Calculated properties

- tetragonal Nb₅Te₄ (space group I4/m), (110) slab, 7.3-Å-thick slab: HSE (remark: doubtful: it includes the strain energy of another functional's geometry) surface energy 0.44 J/m2
- monoclinic Al₅GaP₃As₃ (space group Pm), neutral native phosphorus interstitial (Pᵢ), 24-atom cell, chemical potentials of the pure elements: r2SCAN+rVV10 (remark: doubtful: it includes the strain energy of another functional's geometry) defect formation energy 3.59 eV
- rhombohedral PtTe (space group R-3m), substitutional chromium on the platinum site (CrPt), 1-in-14 replacement: r²SCAN (remark: doubtful: it includes the strain energy of another functional's geometry) substitution energy 0.76 eV
- monoclinic KGeF₂Cl (space group P2₁/m), neutral fluorine vacancy (VF), 40-atom cell, chemical potentials of the pure elements: SCAN+rVV10 (remark: doubtful: it includes the strain energy of another functional's geometry) defect formation energy 5.02 eV
- monoclinic UNa₂S₃ (space group C2/m), (010) slab, 17.8-Å-thick slab: r²SCAN net moment 0.33 μB/atom
- monoclinic ZnRuSr₂O₆ (space group C2/m), substitutional aluminum on the zinc site (AlZn), 1-in-4 replacement: PBEsol+DMFT largest lasting moment of a d shell in the paramagnet 1.800 μB, largest instantaneous moment of a d shell 2.311 μB
- tetragonal Cu₂Ag₃ (space group P4/nmm), (101) slab, 8.4-Å-thick slab: r²SCAN density of states within about 0.2 eV of the Fermi level 0.309 states/eV per atom
- trigonal Cu₂LaP₂ (space group P-3m1): HSE theoretical band gap 0.00 eV
- Ir2O2F3 (space group C2/c), (001) surface, 8.1 Å film: GGA-PBEsol density of states within about 0.2 eV of the Fermi level 0.686 states/eV per atom
- In3Te4 (space group R-3m), As substituting for In (site 1 of 2), 1 in 12: rVV10 density of states within about 0.4 eV of the Fermi level 0.350 states/eV per atom
- orthorhombic GaPt₂CaSi (space group Cmme), substitutional zinc on the platinum site (ZnPt) (5-fold site), 1-in-12 replacement: SevenNet-0 (machine-learned potential) substitution energy 1.54 eV
- rhombohedral Ga₄BP₄Sb (space group R3m): MACE-MPA-0 (machine-learned potential) lowest optical phonon at the zone centre (negative if imaginary) 39.71 cm⁻¹
- AuSn3Te4 (space group R3m): r²SCAN lattice constant a 4.387 Å, lattice constant c 46.19 Å
- monoclinic Pt₂WMoNbSi₆ (space group Cm): r2SCAN+SOC volume 14.4 Å³/atom
- tetragonal AlAgLa₄ (space group P4/mmm), (110) slab, 8.2-Å-thick slab: vdW-DF-cx density of states within about 0.2 eV of the Fermi level 1.293 states/eV per atom
- orthorhombic Hg₂CdSe₂Te (space group Cmc2₁), (110) slab, 6.6-Å-thick slab: GGA-PBEsol ionization energy 5.45 eV
- LaYGeSe (space group R3m), (11-20) surface, 4.2 Å film: r²SCAN mean distance to the nearest neighbour 2.779 Å, distance between the film's outermost nuclei 2.150 Å, shortest distance between two atoms 2.757 Å
- Au9AgIn2 (space group P4/mmm), neutral Au vacancy (site 4 of 4), 24-atom cell: r²SCAN mean outward shift of the defect site's first shell of neighbours -0.051 Å, largest shift of a host atom 0.139 Å
- orthorhombic GaNiY (space group Pnma), (010) slab, 4.2-Å-thick slab: r²SCAN work function 2.91 eV
- FrNaH2 (space group P4/nmm): r²SCAN mean electron mass 0.43 m_e
- tetragonal NbTaTi₂N₄ (space group I4/mmm), substitutional carbon on the nitrogen site (CN) (next to 1 Nb, 1 Ta and 4 Ti), 1-in-20 replacement: HSE substitution energy 0.77 eV
- monoclinic Sn₃Zr₂S₇Se₃ (space group Cm): r2SCAN+D3(BJ) volume 24.0 Å³/atom
- Ca2H3Br (space group P-3m1), (10-10) surface, 10.0 Å film: HISS theoretical smallest direct gap 2.941 eV
- tetragonal InZnPd₂ (space group P4/mmm), substitutional silicon on the indium site (SiIn), 1-in-8 replacement: GGA-PBEsol substitution energy 0.26 eV